Calculated properties

1. CsF₄Fe (I4₁/a): r2SCAN+U largest atomic moment 3.88 μB, magnetisation 0.00 T, lead of parallel spins over the best other order -1 meV per magnetic atom
2. BaMn₃P₃ (Pmm2): r2SCAN largest atomic moment 3.78 μB, magnetisation 0.32 T, size of the spin polarisation at Fermi level 87 %, lead of parallel spins over the best other order -262 meV per magnetic atom
3. CGeMn₂Th (Cmcm): r2SCAN largest atomic moment 2.88 μB, magnetisation 0.00 T, size of the spin polarisation at Fermi level 0.0 %, lead of parallel spins over the best other order -235 meV per magnetic atom
4. Cl₆MoNaV (P312): r2SCAN+U+rVV10 largest atomic moment 2.50 μB, magnetisation 0.31 T
5. F₄V (Fdd2): r2SCAN+U+rVV10 largest atomic moment 0.75 μB, magnetisation 0.20 T, lead of parallel spins over the best other order 3 meV per magnetic atom
6. Mg₄Ni₂O₈Si (I4/mmm): HSE06 largest atomic moment 1.67 μB, magnetisation 0.00 T, lead of parallel spins over the best other order -112 meV per magnetic atom
7. AsCrO₄ (I4₁md): HSE06 largest atomic moment 2.37 μB, magnetisation 0.00 T, lead of parallel spins over the best other order -12 meV per magnetic atom
8. B₆Ga₂Ni₂₁ (Fm3̄m): r2SCAN (remark: the magnetic order is undecided) largest atomic moment 0.69 μB, magnetisation 0.08 T, size of the spin polarisation at Fermi level 33 %
9. Be₃Co₂Si (I4/mmm): r2SCAN largest atomic moment 0.64 μB, magnetisation 0.14 T, size of the spin polarisation at Fermi level 40 %, lead of parallel spins over the best other order 6 meV per magnetic atom
10. CrCs₂F₄ (Cmce): r2SCAN+U (remark: the magnetic order is undecided) largest atomic moment 3.09 μB, magnetisation 0.33 T, lead of parallel spins over the best other order 0.0 meV per magnetic atom
11. NaNiFeO3 (P3m1): r2SCAN (remark: the magnetic order is undecided) largest atomic moment 3.83 μB, magnetisation 0.00 T, lead of parallel spins over the best other order -57.6 meV per magnetic atom
12. Co₃Ni₂Y (P6/mmm): r2SCAN largest atomic moment 1.87 μB, magnetisation 0.82 T, size of the spin polarisation at Fermi level 68 %